Computed values

At the r2SCAN+U on a learned potential's paths level, lanthanum vacancy diffusion in La-438 (I4/mmm) (ion charge: 3, path: the easiest that leads in all three directions) shows a migration energy for three-dimensional diffusion of 4.71 eV.